First-principles data

- gas-phase reaction AlCpCl2 → AlCpCl + Cl: CCSD(T)//PBE0-D3(BJ) (remark: not checked against measurements) heat of reaction, ΔH, at 298 K 468.3 kJ mol⁻¹
- gas-phase reaction SnMe(NMe2)3 + NH3 → SnMe(NH2)(NMe2)2 + HNMe2: PBE0-D3(BJ) (remark: not checked against measurements) ΔrH(298 K) 1.3 kJ mol⁻¹, molar reaction entropy Δ_rS_m at 298 K and 1 bar 33 J/(mol K)
- gas-phase reaction between TiI₄ and SiH₃ yielding TiI₃ and SiH₃I by abstraction: r2SCAN-D4//ωB97X-D3(BJ) (remark: the same calculation in ωB97M-V missed its lab check on transition metals' reaction enthalpies) reaction enthalpy ΔH_r (298 K) -44.4 kJ mol⁻¹
- gas-phase ligand exchange SiH2Cl2 + Al(N(CH3)2)3 → SiH2ClN(CH3)2 + Al(N(CH3)2)2Cl: r2SCAN-D4//ωB97X-D3(BJ) (remark: not checked against measurements) reaction enthalpy ΔH_r (298 K) -59.8 kJ mol⁻¹
- the gas-phase protolysis Pt(CH3)3Cp + HCOOH → Pt(HCOO)(CH3)2Cp + CH4: PW6B95-D3(BJ)//ωB97X-D3(BJ) (remark: the same calculation in ωB97M-V missed its lab check on transition metals' reaction enthalpies) reaction enthalpy ΔH_r (298 K) -33.1 kJ mol⁻¹
- gas-phase reaction Ta((CH3)3CN)(N(CH3)2)3 → TaH((CH3)3CN)(N(CH3)2)2 + CH3NCH2: optB88-vdW//PBE0-D3(BJ) (remark: not checked against measurements) heat of reaction, ΔH, at 298 K 176.2 kJ mol⁻¹
- gas-phase reaction SiI3CH2CHCH2 → SiI2CH2CHCH2 + I: PBE0-D3(BJ) (remark: not checked against measurements) heat of reaction, ΔH, at 298 K 285.8 kJ mol⁻¹, ΔrS at 298 K, 1 bar 141 J/(mol K)
- gas-phase reaction Nb(CH3)3Cl2 → Nb(CH3)3Cl + Cl: ωB97M(2)//PBE0-D3(BJ) (remark: not checked against measurements) heat of reaction, ΔH, at 298 K 378.0 kJ mol⁻¹
- gas-phase reaction Zr(NMe2)4 + H2O → Zr(NMe2)3(OH) + HNMe2: CCSD(T)//PBE0-D3(BJ) (remark: not checked against measurements) ΔrH(298 K) -57.0 kJ mol⁻¹
- gas-phase reaction Hf(MeCp)2Me(OMe) + HF → Hf(MeCp)2F(OMe) + CH4: CCSD(T)//PBE0-D3(BJ) ΔrH(298 K) -207.3 kJ mol⁻¹
- the gas-phase insertion PtCl2(CO)2 + SiH2 → Pt(SiH2Cl)Cl(CO)2: CCSD(T)//ωB97X-D3(BJ) (remark: the same calculation in ωB97M-V missed its lab check on transition metals' reaction enthalpies) reaction enthalpy ΔH_r (298 K) -346.0 kJ mol⁻¹
- gas-phase reaction Si(NMe2)4 + H2O → Si(NMe2)3(OH) + HNMe2: ωB97M(2)//PBE0-D3(BJ) (remark: not checked against measurements) ΔrH(298 K) -40.3 kJ mol⁻¹
- the gas-phase reaction CH3NHCH2CH2N(CH3)CH3 → CH3N(CH3)CH2CH2NCH2 + H2: RPBE//PBE0-D3(BJ) (remark: not checked against measurements) heat of reaction, ΔH, at 298 K 78.9 kJ mol⁻¹
- silylation channel of the gas-phase Zn(CH₃)₂ + SiH₄ reaction leading to Zn(SiH₃)(CH₃) + CH₄: CCSD(T)//ωB97X-D3(BJ) (remark: not checked against measurements) reaction enthalpy ΔH_r (298 K) -30.2 kJ mol⁻¹
- the gas-phase protolysis Ir(EtCp)(chd) + HI → Ir(chd)I + EtCpH, EtCpH: 1-ethylcyclopentadiene, chd: 1,3-cyclohexadiene: PBE0-D3(BJ)//ωB97X-D3(BJ) (remark: the same calculation in ωB97M-V missed its lab check on transition metals' reaction enthalpies) reaction enthalpy ΔH_r (298 K) 77.9 kJ mol⁻¹
- gas-phase reaction Rh2Cl2(PF3)4 → Rh2Cl2(PF3)3 + PF3: ωB97M(2)//PBE0-D3(BJ) (remark: not checked against measurements) heat of reaction, ΔH, at 298 K 216.3 kJ mol⁻¹
- gas-phase reaction MoO2F → MoOF + O: rev-vdW-DF2//PBE0-D3(BJ) (remark: not checked against measurements) heat of reaction, ΔH, at 298 K 686.0 kJ mol⁻¹
- gas-phase ligand exchange InCp + Al(CH3)3 → In(CH3) + Al(CH3)2Cp: PW6B95-D3(BJ)//ωB97X-D3(BJ) (remark: not checked against measurements) reaction enthalpy ΔH_r (298 K) 100.7 kJ mol⁻¹
- the gas-phase oxidative addition Ru(Me-amd)2(CO) + NH3 → RuH(Me-amd)2(NH2)(CO), Me-amd: N,N'-dimethylacetamidinate: PBE0-D3(BJ)//ωB97X-D3(BJ) (remark: the same calculation in ωB97M-V missed its lab check on transition metals' reaction enthalpies; a species has a lower, rearranged form) reaction enthalpy ΔH_r (298 K) 61.6 kJ mol⁻¹
- gas-phase reaction CO2 → CO + O: ωB97M(2)//PBE0-D3(BJ) (remark: not checked against measurements) heat of reaction, ΔH, at 298 K 531.2 kJ mol⁻¹
- gas-phase reaction Al(EtCp) → Al(CH3) + cyclo[C(CH2)CHCHCHCH]: ωB97M-V//PBE0-D3(BJ) (remark: not checked against measurements) heat of reaction, ΔH, at 298 K 259.9 kJ mol⁻¹
- gas-phase reaction CH2CHOH → CH2CHO + H: CCSD(T)//PBE0-D3(BJ) (remark: not checked against measurements) heat of reaction, ΔH, at 298 K 356.5 kJ mol⁻¹
- the gas-phase reaction SiMe3(NEt2) + NH3 → SiMe2(NH2)(NEt2) + CH4: r2SCAN-D4//PBE0-D3(BJ) ΔrH(298 K) -67.2 kJ mol⁻¹
- gas-phase reaction GaMe2Cl + HF → GaMeFCl + CH4: CCSD(T)//PBE0-D3(BJ) ΔrH(298 K) -91.0 kJ mol⁻¹